an adlayer of iPr-dad on Co/Si-terminated CoSi2(110), 1.62 nm² cell, iPr-dad: 1,4-diisopropyl-1,4-diazabutadiene | rev-vdW-DF2 (remark: a forced packing, past saturation) | WF at 3.1 per nm²: 3.27 eV | layer-averaged Bader charge of the adsorbates at a surface density of 3.1 nm⁻²: -1.50 e
an adlayer of CH3 on Mo/Si-terminated tetragonal MoSi2(110), 1.25 nm² cell | rev-vdW-DF2 (remark: the surface itself rearranges; at best metastable in rev-vdW-DF2; a forced packing, past saturation) | WF at 12.8 per nm²: 3.92 eV | layer-averaged Bader charge of the adsorbates at a surface density of 12.8 nm⁻²: -0.55 e